Calculations on monoclinic HfZr3Ti4N4 in Pm, No. 6 with PBEsol yield a DOS within ~0.4 eV of EF of 0.533 states/eV per atom.
Calculations on Ni substituting for Co in La5CoSn in P4/mmm (1 in 4) with PBEsol yield a DOS within ~0.4 eV of EF of 1.195 states/eV per atom.
With HLE17, we obtain for cubic Hf6In2N in Fm-3m, No. 225 a DOS within ~0.4 eV of EF of 0.869 states/eV per atom.
Calculations on rhombohedral Sn3Ge4C in R3m, No. 160 with revTPSS yield a DOS within ~0.4 eV of EF of 0.195 states/eV per atom and a mixing energy relative to Sn3Ge5 and Sn3C5 in the P-43m structure of 89.80 meV atom⁻¹.